r2SCAN+rVV10 gives the reaction Si-H + HCl → Si-Cl + H2 of one molecule with one Si-H bond in Si₅₂N₅₆H₁₆ supercell representing Si-rich amorphous SiN:H with 13 at% H (at one 1.5 Å bond picked for a low transition state and for a low product, with the attacked Si bonded to 1 H, 2 N and 1 Si, and the leaving H to 1 Si, in the product) (remark: the glass is a bond-switching model) a Si···Cl separation of the attacked centre and the guest molecule's Cl of 2.11 Å.